Task: estimate the vdW-DF2 result for AuBiCo6In4 in P3m1, no. 156.
Answer: density of electronic states g(E) within roughly 0.4 eV on either side of the Fermi level 1.110 states/eV per atom, DOS spin polarization near E_F -51.11 % and maximum site-projected spin moment 1.657 μB

Task: estimate the DFT-PBEsol result for Zr8CuNiGa2 in P422, no. 89.
Answer: density of electronic states g(E) within roughly 0.4 eV on either side of the Fermi level 1.214 states/eV per atom

Task: estimate the DFT-PBEsol result for HfNi6Ge6 in P6/mmm (-1.5% biaxial strain in the (0001) plane).
Answer: density of electronic states g(E) within roughly 0.4 eV on either side of the Fermi level 0.590 states/eV per atom, strain energy per atom 6.547 meV/atom and average in-plane stress (tensile positive) -5.179 GPa

Task: estimate the DFT-PBEsol result for Sc3S4 in I-43d, no. 220.
Answer: density of electronic states g(E) within roughly 0.4 eV on either side of the Fermi level 0.627 states/eV per atom

Task: estimate the vdW-DF result for CoPt12Rh3 in P4/mmm, no. 123.
Answer: density of electronic states g(E) within roughly 0.4 eV on either side of the Fermi level 1.514 states/eV per atom, DOS spin polarization near E_F -8.75 % and maximum site-projected spin moment 1.984 μB

Q: What does DFT (LDA) give for orthorhombic MnAl6?
A: The density of electronic states g(E) within roughly 0.4 eV on either side of the Fermi level is 0.338 states/eV per atom.

Q: What does r2SCAN+rVV10 give for MnFe2SiGe in P2/m, no. 10?
A: The density of electronic states g(E) within roughly 0.4 eV on either side of the Fermi level is 0.588 states/eV per atom, the DOS spin polarization near E_F is -30.66 % and the maximum site-projected spin moment is 3.434 μB.

Q: What does DFT-r2SCAN give for InPbSb in Cm?
A: The density of electronic states g(E) within roughly 0.4 eV on either side of the Fermi level is 0.441 states/eV per atom.

Task: estimate the MS-PBEl result for ZrNbPt12Sb2 in I4/mmm.
Answer: density of electronic states g(E) within roughly 0.4 eV on either side of the Fermi level 0.626 states/eV per atom

Task: estimate the DFT-PBEsol result for CrPt2Cd in P4/mmm, no. 123 (+1.2% uniaxial strain along [110]).
Answer: density of electronic states g(E) within roughly 0.4 eV on either side of the Fermi level 0.711 states/eV per atom, maximum site-projected spin moment 2.106 μB, strain energy per atom 1.257 meV/atom and axial stress under uniaxial loading (tensile positive) 2.187 GPa

Task: estimate the HISS result for RhCo3Ni2Cu6 in I4/mmm, no. 139.
Answer: density of electronic states g(E) within roughly 0.4 eV on either side of the Fermi level 0.197 states/eV per atom, DOS spin polarization near E_F 4.03 % and maximum site-projected spin moment 2.623 μB

Task: estimate the r2SCAN+D3(BJ) result for Nb2Mo3Se10 in Cm, no. 8 (-3.6% biaxial strain in the (001) plane, other dimensions held).
Answer: density of electronic states g(E) within roughly 0.4 eV on either side of the Fermi level 0.278 states/eV per atom, strain energy per atom 25.26 meV/atom and average in-plane stress (tensile positive) -5.996 GPa

Q: What does optPBE-vdW give for NpSn3 in Pm-3m?
A: The density of electronic states g(E) within roughly 0.4 eV on either side of the Fermi level is 1.704 states/eV per atom and the maximum site-projected spin moment is 3.958 μB.
In experiments on NpSn3 (Pm-3m), the ordered moment is 0.3 μB (AuCu3 type, for Np, Mössbauer resonance).

Task: estimate the SCAN result for Mn2RuGa in P4/mmm, no. 123 (at 4 GPa).
Answer: density of electronic states g(E) within roughly 0.4 eV on either side of the Fermi level 0.490 states/eV per atom and maximum site-projected spin moment 3.558 μB

Task: estimate the DFT-r2SCAN result for MgNi8 in I4/mmm, no. 139 (no spin).
Answer: density of electronic states g(E) within roughly 0.4 eV on either side of the Fermi level 1.832 states/eV per atom

Q: What does DFT-r2SCAN give for Sn4BiAs2 in P1, no. 1?
A: The density of electronic states g(E) within roughly 0.4 eV on either side of the Fermi level is 0.253 states/eV per atom.

Q: What does DFT-r2SCAN give for Sc6IrCo5 in Cmmm, no. 65?
A: The density of electronic states g(E) within roughly 0.4 eV on either side of the Fermi level is 0.475 states/eV per atom, the DOS spin polarization near E_F is -11.40 % and the maximum site-projected spin moment is 1.142 μB.

Task: estimate the DFT-r2SCAN result for Au5Co in Cmmm (spins ferromagnetic).
Answer: density of electronic states g(E) within roughly 0.4 eV on either side of the Fermi level 0.340 states/eV per atom, DOS spin polarization near E_F -24.45 % and maximum site-projected spin moment 2.032 μB

Q: What does DFT (LDA) give for Hf3SnSe7Te in P3m1, no. 156 (+2.4% biaxial strain in the (0001) plane) (remark: doubtful: the average over energy may be far from the value at the Fermi level itself, and can even change the other way)?
A: The density of electronic states g(E) within roughly 0.4 eV on either side of the Fermi level is 0.167 states/eV per atom.

Q: What does rMS-RPBEl give for Pt4AuNi5 in P4/mmm (spins ferromagnetic)?
A: The density of electronic states g(E) within roughly 0.4 eV on either side of the Fermi level is 1.099 states/eV per atom, the DOS spin polarization near E_F is -45.62 % and the maximum site-projected spin moment is 0.872 μB.

Q: What does DFT-r2SCAN give for Ba3Tl2O6 in I4/mmm, no. 139?
A: The density of electronic states g(E) within roughly 0.4 eV on either side of the Fermi level is 0.064 states/eV per atom.

Q: What does optB88-vdW give for TaNb2WTe8 in Imm2, no. 44?
A: The density of electronic states g(E) within roughly 0.4 eV on either side of the Fermi level is 0.674 states/eV per atom.

Q: What does DFT-PBEsol give for Mg3Cu2Zn2P4 in P-3m1, no. 164 (-1.6% uniaxial strain along [11-20])?
A: The density of electronic states g(E) within roughly 0.4 eV on either side of the Fermi level is 0.079 states/eV per atom, the strain energy per atom is 1.788 meV/atom and the axial stress under uniaxial loading (tensile positive) is -2.112 GPa.

Task: estimate the r2SCAN+D3(BJ) result for Nb2MoVS8 in Pmm2, no. 25.
Answer: density of electronic states g(E) within roughly 0.4 eV on either side of the Fermi level 0.341 states/eV per atom and maximum site-projected spin moment 1.226 μB